First-principles data

Q: What does vdW-DF3-opt1 give for SnGe (tin germanide) (P-3m1) (at 1 GPa)?
A: The min. optical phonon freq. at Γ (imag. as negative) is 31.96 cm⁻¹.

Q: What does MACE-MPA-0 (machine-learned potential) give for BaAuO2 (barium gold oxide) (P63/mmc) (+3.38% shear, axes [0001] and [11-20]) (remark: without LO-TO splitting)?
A: The maximum zone-center phonon frequency (no LO-TO splitting) is 649 cm⁻¹.

Task: estimate the BEEF-vdW result for calcium metaniobate (CaNb2O6) (C2/m) ((001) plane strained biaxially by -0.5%).
Answer: total energy per atom referenced to zero strain 0.535 meV atom⁻¹ and mean biaxial stress (tension positive) -0.989 GPa

Task: estimate the rVV10 result for YOBr (R-3m) (on the lattice of YOCl).
Answer: computed minimum vertical band gap 4.026 eV